{"formula": "a-InGaZnO4", "case": "O atom (bonded to 1 In, 1 Ga and 1 Zn at 1.87 to 2.09 Å), non-defective cell, melt-quench realization 1", "xc": "LAK on r2SCAN geometries", "remark": "such values missed their lab check; a learned potential made the glass", "quadrupole coupling C_Q of ¹⁷O [MHz]": 4.04}
{"formula": "chlorine-covered α-cristobalite SiO2(101) at 4.9 Cl atoms/nm²", "case": "etch step (*O)3SiCl + HF(g) + HF(g) → (*O)3SiF + HCl(g) + HF(g) (HF replacing Cl, with a second HF as the proton's relay), 1.63 nm² slab model", "xc": "r2SCAN+rVV10", "lower bound on the transition state's imaginary frequency [cm-1]": 265}